We ran r2SCAN meta-GGA on MoAgNi₂ (I4̄m2, #119) (using the MoRuNi₂ cell parameters) and found that its bulk resistivity × MFP, directional mean is 9.824 10⁻¹⁶ Ω m², its bulk resistivity × MFP, basal plane is 7.686 10⁻¹⁶ Ω m² and its ρλ figure of merit for c-axis transport is 22.13 10⁻¹⁶ Ω m².